Computed values

1. CdCl3Cs2I [#107]: HSE computed band gap 3.79 eV
2. Sr3FeCu2O6 [C2/m], on the lattice of Ca3FeCu2O6: LDA+SOC computed band gap 0.00 eV
3. Ga2Se2Te [#160]: HISS computed band gap 0.00 eV
4. O3Sr [#41], at 10 GPa: HSE computed band gap 4.67 eV
5. Ir2BiSbP2 [P21]: r²SCAN computed band gap 0.60 eV
6. LiPbRhZr [#216]: HSE12s computed band gap 1.42 eV
7. LiCd2GaO4 [I-42m], on the lattice of LiZn2GaO4: HISS computed band gap 3.50 eV
8. Cu3S2TaTe2 [#35], at 6 GPa: HSE computed band gap 1.71 eV
9. La2PdSn3 [#8]: WC computed band gap 0.00 eV
10. AlIn2Sb3 [#8]: HSE12s computed band gap 0.00 eV
11. CuCrO2 (cuprous chromite) [#63], -1.5% [100] uniaxial strain: r²SCAN computed band gap 1.90 eV; vs lab value: unstrained CuCrO2 (R-3m): band gap = 3.2 eV
12. Ga4HfSb4Sc3 [#107]: LDA computed band gap 0.00 eV
13. SiSn [#51], at 8 GPa: LDA (VWN) computed band gap 0.00 eV
14. RbSeO4 [P-1], on the lattice of KSeO4: LDA computed band gap 3.21 eV
15. SrZnTeO5 [C2/c]: HSE computed band gap 3.69 eV
16. Cd6SeTe5 [#8]: BLYP computed band gap 0.43 eV